Simulation summary

## thermal ALD of PtSi on Si-terminated PtSi(011) (axes b < a < c) from Pt(PF3)4, then SiH4, doses: 10 Pa for 2 s then 100 Pa for 10 s, with 5 s purges
a mean-field microkinetic model on optB88-vdW//rev-vdW-DF2 (worse than guessing on published processes) results
remark: this model missed its lab check; growth from the precursor alone may be false; its growth probably isn't truly self-limited; saturation is unsure, as dense layers rebuild the surface; unlimited, CVD-like growth from an endless supply of gas; the amount may depend on the film's assumed reach
net Pt loading per cycle at T = 300 °C: 21 atoms/nm²
net Si loading per cycle at T = 300 °C: 21 atoms/nm²
net Pt loading per cycle at T = 400 °C: 74 atoms/nm²
net Si loading per cycle at T = 400 °C: 74 atoms/nm²